Relaxed structures from a DFT study of Ge on Si's site at the Si core of the Lomer edge dislocation in SiC (F-43m)

They can include metastable forms and reference structures, such as a clean host or a free molecule. Learned potentials proposed many of the starting structures, and made any amorphous part.

The defect in the dipole's cell (C280GeSi279), relaxed in r2SCAN:
560
Lattice="15.3561 -15.482 -1.5404 15.3562 15.482 1.5401 0 0 12.3218" pbc="T T T"
Si 15.312 -13.821 0
C 13.915 -12.653 0
C 16.967 -12.725 0
Si 15.746 -9.396 0.001
Si 18.825 -9.439 0.002
Si 12.737 -9.319 0
Si 9.729 -9.208 0
C 20.432 -8.353 0
C 14.276 -8.264 0
C 17.312 -8.302 0.001
C 8.187 -8.195 0
C 11.27 -8.208 0
Si 6.649 -5.162 0
Si 9.726 -5.162 0
Si 12.734 -5.071 0
Si 15.731 -4.988 0
Si 18.82 -4.948 0
Si 21.966 -4.879 0
Si 25.121 -4.879 0
C 8.188 -4.177 0
C 5.177 -4.06 0
C 11.196 -4.058 0
C 14.164 -3.906 0
C 17.215 -3.86 0
C 20.339 -3.791 0
C 26.748 -3.791 0
C 23.543 -3.693 0
Si 7.035 -1.054 0.011
Si 9.336 -1.037 0
Si 4.169 -0.683 0.007
Si 12.198 -0.677 0
Si 1.122 -0.584 0
Si 15.251 -0.583 0
Si 18.355 -0.516 0
Si 28.731 -0.516 0
Si 21.55 -0.365 0
Si 25.536 -0.365 0
C 5.881 0.341 0.052
C 15.066 -14.907 1.54
Si 14.073 -11.564 1.54
Si 17.122 -11.632 1.54
C 18.759 -10.56 1.541
C 15.664 -10.489 1.54
C 12.677 -10.375 1.54
Si 8.188 -7.183 1.54
Si 11.273 -7.187 1.54
Si 14.286 -7.195 1.54
Si 17.324 -7.191 1.541
Si 20.435 -7.204 1.54
Si 23.544 -7.207 1.541
C 6.641 -6.177 1.54
C 9.735 -6.177 1.54
C 12.777 -6.118 1.54
C 15.787 -6.081 1.541
C 18.867 -6.075 1.54
C 21.988 -6.035 1.54
Si 8.19 -3.179 1.543
Si 5.248 -3.022 1.543
Si 11.124 -3.016 1.54
Si 14.04 -2.821 1.54
Si 17.096 -2.758 1.54
Si 20.256 -2.666 1.54
Si 26.831 -2.667 1.54
Si 23.543 -2.537 1.54
C 6.772 -2.061 1.548
C 9.603 -2.048 1.541
C 3.925 -1.765 1.544
C 12.445 -1.758 1.54
C 15.465 -1.67 1.54
C 18.559 -1.612 1.54
C 28.527 -1.612 1.54
C 21.771 -1.48 1.54
C 25.315 -1.48 1.54
Si 10.143 1.436 1.541
Si 3.044 1.596 1.54
Si 13.329 1.597 1.54
Si 16.418 1.661 1.54
Si 19.439 1.758 1.54
Si 27.648 1.758 1.54
Si 22.255 2.085 1.54
Si 24.832 2.085 1.54
C 8.191 2.409 1.54
C 4.777 2.655 1.541
C 11.597 2.656 1.54
C 14.764 2.757 1.54
C 17.816 2.829 1.54
C 20.701 3.048 1.54
C 26.386 3.048 1.54
C 23.544 3.322 1.54
Si 6.623 5.944 1.54
Si 9.757 5.95 1.543
Si 12.905 6.04 1.541
Si 15.985 6.085 1.54
Si 18.994 6.162 1.54
Si 22.002 6.274 1.54
C 8.188 7.111 1.541
C 11.302 7.132 1.542
C 14.418 7.178 1.541
C 17.455 7.217 1.54
C 20.461 7.274 1.54
Si 18.995 10.409 1.54
Si 12.911 10.534 1.541
Si 15.999 10.492 1.541
C 14.515 11.621 1.54
C 17.565 11.574 1.541
Si 6.225 1.428 1.553
Si 15.313 -13.821 3.081
C 13.915 -12.653 3.081
C 16.968 -12.725 3.081
Si 15.747 -9.397 3.081
Si 18.827 -9.442 3.081
Si 12.738 -9.32 3.08
Si 9.729 -9.208 3.081
C 20.432 -8.353 3.081
C 14.276 -8.264 3.081
C 17.313 -8.304 3.081
C 8.188 -8.196 3.08
C 11.271 -8.208 3.08
Si 6.649 -5.164 3.081
Si 9.727 -5.164 3.081
Si 12.734 -5.071 3.081
Si 15.731 -4.988 3.081
Si 18.821 -4.948 3.081
Si 21.966 -4.879 3.081
Si 25.121 -4.879 3.081
C 8.189 -4.181 3.083
C 5.176 -4.063 3.082
C 11.197 -4.059 3.081
C 14.164 -3.906 3.081
C 17.215 -3.86 3.081
C 20.339 -3.79 3.081
C 26.748 -3.791 3.081
C 23.543 -3.692 3.081
Si 7.036 -1.043 3.083
Si 9.336 -1.039 3.081
Si 4.174 -0.681 3.082
Si 12.198 -0.677 3.081
Si 1.123 -0.584 3.081
Si 15.25 -0.583 3.081
Si 18.355 -0.516 3.081
Si 28.731 -0.516 3.081
Si 21.55 -0.365 3.081
Si 25.537 -0.365 3.081
C 5.894 0.373 3.089
C 10.478 0.377 3.081
C 2.797 0.513 3.081
C 13.577 0.515 3.081
C 16.665 0.576 3.081
C 19.761 0.672 3.081
C 27.326 0.672 3.081
C 22.725 1.068 3.081
C 24.362 1.068 3.081
Si 8.188 3.577 3.081
Si 4.906 3.762 3.081
Si 11.469 3.761 3.081
Si 14.609 3.85 3.081
Si 17.658 3.917 3.081
Si 20.609 4.1 3.081
Si 26.478 4.1 3.08
Si 23.544 4.287 3.081
C 6.596 4.783 3.081
C 9.78 4.784 3.081
C 12.972 4.921 3.081
C 16.067 4.992 3.081
C 19.054 5.107 3.081
C 22.013 5.269 3.08
C 25.074 5.269 3.08
Si 11.297 8.28 3.081
Si 14.406 8.289 3.081
Si 17.444 8.285 3.081
Si 20.459 8.295 3.081
C 9.743 9.447 3.081
C 12.865 9.408 3.081
C 15.943 9.399 3.081
C 18.953 9.363 3.081
Si 14.634 12.723 3.081
Si 17.688 12.657 3.082
C 16.265 13.81 3.081
C 15.066 -14.907 4.621
Si 14.073 -11.564 4.621
Si 17.122 -11.632 4.621
C 18.759 -10.56 4.62
C 15.664 -10.489 4.621
C 12.677 -10.374 4.621
Si 8.188 -7.184 4.621
Si 11.273 -7.188 4.621
Si 14.287 -7.195 4.621
Si 17.324 -7.191 4.62
Si 20.435 -7.204 4.621
Si 23.544 -7.207 4.621
C 6.641 -6.178 4.621
C 9.736 -6.179 4.621
C 12.778 -6.118 4.621
C 15.787 -6.081 4.62
C 18.867 -6.075 4.621
C 21.988 -6.035 4.621
Si 8.188 -3.177 4.621
Si 5.249 -3.02 4.621
Si 11.124 -3.016 4.621
Si 14.04 -2.821 4.621
Si 17.096 -2.758 4.621
Si 20.256 -2.666 4.621
Si 26.831 -2.667 4.621
Si 23.543 -2.537 4.621
C 6.771 -2.053 4.621
C 9.603 -2.049 4.621
C 3.927 -1.762 4.621
C 12.445 -1.758 4.621
C 15.464 -1.67 4.621
C 18.559 -1.612 4.621
C 28.527 -1.612 4.621
C 21.771 -1.48 4.621
C 25.316 -1.48 4.621
Si 6.231 1.433 4.621
Si 10.141 1.435 4.621
Si 3.046 1.597 4.621
Si 13.328 1.597 4.621
Si 16.418 1.661 4.621
Si 19.439 1.758 4.621
Si 27.648 1.758 4.621
Si 22.255 2.085 4.621
Si 24.832 2.085 4.621
C 8.188 2.409 4.621
C 4.778 2.655 4.621
C 11.596 2.655 4.621
C 14.763 2.757 4.621
C 17.816 2.829 4.621
C 20.701 3.048 4.621
C 26.386 3.048 4.621
C 23.544 3.322 4.621
Si 6.622 5.946 4.621
Si 9.754 5.946 4.621
Si 12.904 6.04 4.621
Si 15.984 6.084 4.621
Si 18.994 6.162 4.621
Si 22.002 6.274 4.621
C 8.188 7.111 4.621
C 11.3 7.13 4.621
C 14.417 7.177 4.621
C 17.454 7.216 4.621
C 20.461 7.274 4.621
Si 18.995 10.408 4.621
Si 12.911 10.534 4.621
Si 15.998 10.492 4.621
C 14.516 11.622 4.621
C 17.565 11.573 4.622
Si 15.312 -13.821 6.161
C 13.915 -12.653 6.161
C 16.967 -12.725 6.161
Si 15.746 -9.396 6.161
Si 18.825 -9.439 6.159
Si 12.737 -9.32 6.161
Si 9.729 -9.208 6.161
C 20.432 -8.353 6.161
C 14.276 -8.264 6.161
C 17.312 -8.302 6.16
C 8.188 -8.196 6.161
C 11.271 -8.208 6.161
Si 6.649 -5.164 6.16
Si 9.727 -5.164 6.16
Si 12.735 -5.071 6.161
Si 15.731 -4.988 6.161
Si 18.821 -4.948 6.161
Si 21.966 -4.879 6.161
Si 25.121 -4.879 6.161
C 8.189 -4.181 6.159
C 5.176 -4.063 6.16
C 11.197 -4.059 6.161
C 14.164 -3.906 6.161
C 17.215 -3.86 6.161
C 20.339 -3.791 6.161
C 26.748 -3.791 6.161
C 23.543 -3.693 6.161
Si 7.036 -1.043 6.159
Si 9.336 -1.039 6.161
Si 4.174 -0.681 6.159
Si 12.198 -0.677 6.161
Si 1.123 -0.584 6.161
Si 15.25 -0.583 6.161
Si 18.355 -0.516 6.161
Si 28.732 -0.516 6.161
Si 21.55 -0.365 6.161
Si 25.537 -0.365 6.161
C 5.894 0.373 6.153
C 10.478 0.377 6.161
C 2.797 0.513 6.161
C 13.577 0.515 6.161
C 16.665 0.576 6.161
C 19.761 0.672 6.161
C 27.326 0.672 6.161
C 22.725 1.068 6.161
C 24.362 1.068 6.161
Si 8.188 3.577 6.161
Si 4.906 3.762 6.161
Si 11.469 3.761 6.161
Si 14.609 3.85 6.161
Si 17.658 3.917 6.161
Si 20.609 4.1 6.161
Si 26.478 4.1 6.161
Si 23.544 4.287 6.161
C 6.596 4.783 6.161
C 9.78 4.784 6.161
C 12.972 4.921 6.161
C 16.067 4.992 6.161
C 19.054 5.107 6.161
C 22.013 5.269 6.161
C 25.074 5.269 6.161
Si 11.297 8.28 6.16
Si 14.406 8.289 6.161
Si 17.443 8.284 6.161
Si 20.458 8.294 6.161
C 9.743 9.447 6.161
C 12.864 9.408 6.161
C 15.942 9.398 6.161
C 18.952 9.361 6.161
Si 14.634 12.723 6.161
Si 17.688 12.658 6.161
C 16.266 13.81 6.161
C 15.064 -14.907 7.701
Si 14.072 -11.564 7.701
Si 17.12 -11.631 7.701
C 18.754 -10.554 7.697
C 15.662 -10.488 7.701
C 12.676 -10.374 7.701
Si 8.188 -7.183 7.702
Si 11.273 -7.187 7.702
Si 14.286 -7.195 7.701
Si 17.324 -7.191 7.701
Si 20.435 -7.204 7.701
Si 23.544 -7.207 7.701
C 6.641 -6.177 7.702
C 9.735 -6.177 7.702
C 12.777 -6.118 7.701
C 15.787 -6.081 7.701
C 18.867 -6.075 7.701
C 21.988 -6.036 7.701
Si 8.19 -3.18 7.698
Si 5.248 -3.022 7.699
Si 11.124 -3.016 7.701
Si 14.04 -2.821 7.701
Si 17.096 -2.759 7.701
Si 20.256 -2.666 7.701
Si 26.831 -2.667 7.701
Si 23.543 -2.537 7.701
C 6.772 -2.061 7.693
C 9.603 -2.048 7.701
C 3.925 -1.765 7.698
C 12.445 -1.758 7.701
C 15.465 -1.67 7.701
C 18.559 -1.612 7.701
C 28.527 -1.612 7.701
C 21.771 -1.48 7.701
C 25.315 -1.48 7.701
Si 6.225 1.428 7.689
Si 10.143 1.436 7.701
Si 3.044 1.596 7.702
Si 13.329 1.597 7.701
Si 16.418 1.661 7.701
Si 19.439 1.758 7.701
Si 27.648 1.758 7.701
Si 22.255 2.085 7.701
Si 24.832 2.085 7.701
C 8.191 2.409 7.702
C 4.777 2.655 7.701
C 11.597 2.656 7.701
C 14.764 2.757 7.701
C 17.816 2.829 7.701
C 20.701 3.048 7.701
C 26.386 3.048 7.701
C 23.544 3.322 7.701
Si 6.623 5.944 7.702
Si 9.757 5.95 7.699
Si 12.905 6.04 7.701
Si 15.984 6.084 7.701
Si 18.994 6.162 7.701
Si 22.002 6.274 7.701
C 8.188 7.111 7.701
C 11.302 7.132 7.7
C 14.418 7.178 7.701
C 17.455 7.217 7.701
C 20.461 7.274 7.702
Si 18.995 10.407 7.701
Si 12.911 10.534 7.701
Si 15.998 10.492 7.701
C 14.515 11.621 7.701
C 17.565 11.573 7.7
Si 15.309 -13.82 9.242
C 13.912 -12.652 9.242
C 16.959 -12.724 9.241
Si 15.746 -9.396 9.242
Si 18.826 -9.44 9.241
Si 12.737 -9.319 9.242
Si 9.729 -9.208 9.242
C 20.432 -8.354 9.241
C 14.276 -8.264 9.242
C 17.312 -8.303 9.241
C 8.187 -8.195 9.242
C 11.27 -8.208 9.242
Si 6.649 -5.162 9.242
Si 9.726 -5.162 9.242
Si 12.734 -5.071 9.242
Si 15.731 -4.988 9.242
Si 18.82 -4.948 9.241
Si 21.966 -4.88 9.241
Si 25.121 -4.879 9.241
C 8.188 -4.177 9.242
C 5.177 -4.06 9.242
C 11.196 -4.058 9.242
C 14.164 -3.906 9.242
C 17.215 -3.86 9.241
C 20.339 -3.791 9.241
C 26.748 -3.791 9.241
C 23.543 -3.693 9.241
Si 7.035 -1.054 9.231
Si 9.336 -1.038 9.242
Si 4.169 -0.684 9.235
Si 12.198 -0.677 9.242
Si 1.122 -0.584 9.242
Si 15.251 -0.583 9.242
Si 18.355 -0.516 9.241
Si 28.731 -0.516 9.241
Si 21.55 -0.365 9.241
Si 25.536 -0.365 9.241
C 5.881 0.341 9.19
C 10.48 0.378 9.242
C 2.794 0.513 9.242
C 13.578 0.515 9.242
C 16.665 0.575 9.242
C 19.762 0.672 9.242
C 27.325 0.672 9.241
C 22.725 1.068 9.241
C 24.362 1.068 9.241
Si 8.207 3.589 9.234
Si 4.898 3.768 9.238
Si 11.474 3.763 9.241
Si 14.611 3.85 9.242
Si 17.659 3.917 9.242
Si 20.609 4.1 9.242
Si 26.478 4.1 9.242
Si 23.544 4.287 9.242
C 6.599 4.78 9.244
C 9.788 4.792 9.238
C 12.975 4.923 9.241
C 16.069 4.992 9.242
C 19.054 5.107 9.242
C 22.013 5.269 9.242
C 25.074 5.269 9.242
Si 11.298 8.28 9.241
Si 14.407 8.289 9.241
Si 17.444 8.285 9.242
Si 20.459 8.295 9.242
C 9.743 9.447 9.241
C 12.865 9.408 9.241
C 15.943 9.399 9.242
C 18.953 9.363 9.242
Si 14.634 12.723 9.241
Si 17.687 12.657 9.24
C 16.265 13.81 9.241
C 15.064 -14.907 10.782
Si 14.072 -11.564 10.782
Si 17.12 -11.631 10.782
C 18.754 -10.554 10.786
C 15.662 -10.488 10.782
C 12.676 -10.374 10.782
Si 8.188 -7.183 10.782
Si 11.272 -7.187 10.782
Si 14.286 -7.195 10.782
Si 17.324 -7.191 10.782
Si 20.435 -7.204 10.782
Si 23.544 -7.207 10.782
C 6.641 -6.177 10.782
C 9.734 -6.177 10.782
C 12.777 -6.118 10.782
C 15.787 -6.081 10.782
C 18.867 -6.075 10.782
C 21.988 -6.035 10.782
Si 8.187 -3.174 10.782
Si 5.248 -3.018 10.782
Si 11.123 -3.015 10.782
Si 14.04 -2.821 10.782
Si 17.096 -2.759 10.782
Si 20.256 -2.666 10.782
Si 26.831 -2.667 10.782
Si 23.543 -2.537 10.782
C 6.769 -2.049 10.782
C 9.602 -2.047 10.782
C 3.927 -1.76 10.782
C 12.445 -1.758 10.782
C 15.465 -1.67 10.782
C 18.559 -1.612 10.782
C 28.527 -1.612 10.782
C 21.771 -1.48 10.782
C 25.315 -1.481 10.782
Ge 6.277 1.449 10.781
Si 10.156 1.443 10.782
Si 3.037 1.599 10.782
Si 13.333 1.599 10.782
Si 16.42 1.661 10.782
Si 19.44 1.758 10.782
Si 27.647 1.758 10.782
Si 22.255 2.085 10.782
Si 24.832 2.085 10.782
C 8.28 2.444 10.782
C 4.728 2.687 10.782
C 11.607 2.658 10.782
C 14.767 2.757 10.782
C 17.817 2.829 10.782
C 20.701 3.048 10.782
C 26.385 3.048 10.782
C 23.543 3.322 10.782
Si 6.624 5.945 10.782
Si 9.757 5.95 10.782
Si 12.906 6.04 10.782
Si 15.985 6.085 10.782
Si 18.994 6.162 10.782
Si 22.002 6.274 10.782
C 8.189 7.111 10.782
C 11.302 7.131 10.782
C 14.419 7.178 10.782
C 17.455 7.217 10.782
C 20.461 7.274 10.782
Si 18.995 10.409 10.782
Si 12.911 10.534 10.782
Si 15.999 10.492 10.782
C 14.515 11.621 10.782
C 17.565 11.574 10.782
C 10.479 0.378 12.321
C 2.794 0.513 12.322
C 13.578 0.515 12.322
C 16.665 0.575 12.322
C 19.762 0.672 12.322
C 27.325 0.672 12.322
C 22.725 1.068 12.322
C 24.362 1.068 12.322
Si 8.207 3.589 12.33
Si 4.898 3.768 12.325
Si 11.474 3.763 12.323
Si 14.611 3.85 12.322
Si 17.659 3.917 12.322
Si 20.609 4.1 12.322
Si 26.478 4.1 12.322
Si 23.544 4.287 12.322
C 6.599 4.78 12.32
C 9.788 4.792 12.326
C 12.975 4.923 12.323
C 16.069 4.992 12.322
C 19.054 5.107 12.322
C 22.013 5.269 12.322
C 25.074 5.269 12.322
Si 11.298 8.28 12.323
Si 14.407 8.289 12.322
Si 17.444 8.285 12.322
Si 20.459 8.295 12.322
C 9.743 9.447 12.322
C 12.865 9.408 12.322
C 15.943 9.399 12.322
C 18.953 9.363 12.322
Si 14.634 12.723 12.322
Si 17.689 12.659 12.322
C 16.264 13.81 12.322
